First-principles data

Crystal  Symmetry  System  Functional  Remark  Result
Cu5In  Cmmm  -  r2SCAN+SOC  -  formation energy from the elements 0.02 eV per atom
In4AlP2As3  Cm  neutral indium vacancy (site 1 of 4), periodic cell with 30 atoms  DFT-LDA  -  M_tot per cell 1.077 μB; highest spin magnetic moment among all atomic sites 0.134 μB
ordered SnSe0.25S0.75  Cm  -  DFT-LDA  doubtful: it includes the strain energy of another functional's geometry  mixing energy relative to SnSe and SnS in the Cmcm structure 7.426 meV per atom
Hf6Fe5Ni(001) surface  Immm  19.8 Å slab  HSE06 hybrid DFT  -  WF 4.25 eV